Computed values

* monoclinic Au₅Pt (C2/m, #12): HSE06 V/N 17.1 A^3/atom
* rhombohedral Ga₅In₂As₆Sb (R3m, #160): r²SCANh V/N 25.0 A^3/atom
* Ag4RhCu (I422), on the lattice of Mg4RhCu: PBEsol electronic DOS in a window of about ±0.2 eV centered on the Fermi energy 0.488 states/eV per atom
* Pt2Cd3 (P-3m1): HSE03 electronic DOS in a window of about ±0.2 eV centered on the Fermi energy 0.318 states/eV per atom
* monoclinic Zn₄PbTe₂Se₃ (Cm, #8), lattice parameters set to PbCd₄Te₂Se₃ values: PBEsol average distance from each atom to its closest neighbor 2.630 Å, avg. NN distance at the Zn site (4 neighbors) 2.678 Å
* tetragonal PtLi₅ (P4/mmm, #123): HSE06 E_form -0.25 eV/atom
* PtBiTe (Pmn21), +1.6% uniaxial strain along [001]: PBEsol (remark: without LO-TO splitting) highest phonon wavenumber at q = 0 (without LO–TO splitting) 160 cm⁻¹
* monoclinic Bi₂Mg₂O₇ (C2/m, #12): SCAN+rVV10 calculated min. direct gap 0.936 eV